First-principles data

[MACE-MPA-0 (machine-learned potential)] ZrHfCO (space group R3m, rhombohedral) (remark: without LO-TO splitting): maximum zone-center phonon frequency (no LO-TO splitting) = 499 1/cm
[PBE] Co₂Cu₂AsSb (space group P4mm, tetragonal), neutral Cu vacancy defect (next to 4 As, 4 Co and 1 Sb), 24-atom host supercell: average outward breathing displacement of the defect's nearest neighbours = -0.019 Å, maximum displacement of a host atom from its unrelaxed position = 0.041 Å
[PBE+rVV10L] rock-salt scandium nitride (space group Fm3̄m, cubic), Ta-for-Sc substitution, 1 out of 16: density of states within about 0.4 eV of the Fermi energy = 0.112 states/eV per atom
[PBEsol] Ni (space group Fm-3m), (111) surface, 16.2 Å film: net magnetic moment μ = 0.6 μ_B/atom
[GFN1-xTB (tight binding)] Sn₃Si₂CGe₄ (space group Imm2, orthorhombic): volume per atom = 22 Å3/atom
[LDA] IGZO (InGaZnO₄) (space group R3m, rhombohedral), Cd-for-Ga substitution, 1 out of 4: lattice parameter a = 3.322 Å, lattice parameter c = 25.49 Å, average of the 5 shortest interatomic distances from the doping site = 2.105 Å, change in average atomic volume = 2.723 %
[MS2] WNbTaC₃(110) surface (space group I4mm, tetragonal), t_film = 6.6 Å: work function φ = 3.7 eV
[HSEsol] FeSi-type OsSi (space group P213), (001) surface, 4.7 Å film: work function φ = 5.3 eV